Calculated properties

Li<sub>2</sub>SrTe<sub>2</sub> [P-3m1]; HSE06; calculated bandgap 3.2 eV
Al3P2As [I-4m2], +1% biaxial strain in the (001) plane; Hartree-Fock; calculated bandgap 7.7 eV